Calculated properties

compound  symmetry  functional  result
Zn2GeSnN4  Pc  PBE  average distance d_avg from Sn to the 4 nearest atoms 2.069 angstrom
Sn3GeF8  C2  PBEsol  average distance d_avg from Sn to the 4 nearest atoms 2.234 angstrom; average distance d_avg from Ge to the 4 nearest atoms 2.043 angstrom
Sn3Si  Fmm2  r2SCAN  average distance d_avg from Sn to the 4 nearest atoms 2.764 angstrom
SnGeSi6C8  Cm  PBE  average distance d_avg from Sn to the 4 nearest atoms 2.097 angstrom; average distance d_avg from Ge to the 4 nearest atoms 1.970 angstrom
Si2SnGe  Cm  PBEsol  average distance d_avg from Sn to the 4 nearest atoms 2.585 angstrom; average distance d_avg from Ge to the 4 nearest atoms 2.410 angstrom
SnSi3S8  C2  PBE  average distance d_avg from Sn to the 4 nearest atoms 2.440 angstrom; average distance d_avg from Si to the 4 nearest atoms 2.157 angstrom
GeSn5N8  Pm  PBE  average distance d_avg from Sn to the 4 nearest atoms 2.055 angstrom
MgSn3O4  P21/m  PBEsol  average distance d_avg from Sn to the 4 nearest atoms 2.234 angstrom
Mg2SnSiN4  P21  PBE  average distance d_avg from Sn to the 4 nearest atoms 2.076 angstrom
SnGe2Si5  Amm2  r2SCAN  average distance d_avg from Sn to the 4 nearest atoms 2.538 angstrom
Sn3Ge  Cc  r2SCAN  average distance d_avg from Sn to the 4 nearest atoms 2.811 angstrom; average distance d_avg from Ge to the 4 nearest atoms 2.681 angstrom
HfSn3O8  C2  PBE  average distance d_avg from Sn to the 4 nearest atoms 1.963 angstrom